Simulation summary

With HISS, we obtain for an As dangling bond backed by one each of Al, Ga and In, with an S atom added, near the interface of Al2O3 on As-terminated In0.5Ga0.5As(001) (0.8 Å into the In0.5Ga0.5As from interface 2, the lower As-terminated (001) face of In0.5Ga0.5As against Al2O3) (remark: one site in one model; the site was built around H, so may be tight; a lower structure may be missing; the passivant also bonds to other atoms; a nearby site is lower; a lower state of another sort isn't counted; not checked against measurements) a S binding energy at fixed charge state q = -1 (free-atom reference, positive = bound) of 3.62 eV and a S binding energy relative to the gas-phase atom (positive when bound, electron chemical potential at the In0.5Ga0.5As CBM) of 3.62 eV.